Simulation summary

crystal	method	remark	result
elementary step Si2H6(ads) + Cl(ads) → SiH3SiH2(ads) + HCl(ads) on the Si-terminated (111) surface of CoSi2	harmonic transition-state theory on optB88-vdW//rev-vdW-DF2	the same calculation in rev-vdW-DF2 missed its lab check on barriers; an adsorbed state has a lower form, perhaps behind a barrier; a lower minimum lies just before the saddle; DFT didn't follow the whole path	log10 of the forward reaction rate per site in s⁻¹ at unit coverages and 200 °C 2.3; log10 of the forward reaction rate per site in s⁻¹ at unit coverages and 300 °C 4.0; log10 of the forward reaction rate per site in s⁻¹ at unit coverages and 400 °C 5.1
(CH3)3CN(ads) → CH3C(CH2)(CH3)N(ads) + H(ads) on Si-terminated Mo3Si(110)	harmonic transition-state theory on RPBE//rev-vdW-DF2	-	log₁₀ of the forward rate constant k_f (s⁻¹) at 200 °C -1.8; log₁₀ of the forward rate constant k_f (s⁻¹) at 300 °C 0.7; log₁₀ of the forward rate constant k_f (s⁻¹) at 400 °C 2.4; common logarithm of the rate constant of the back reaction in s⁻¹ per site, at 300 °C and unit coverages 4.6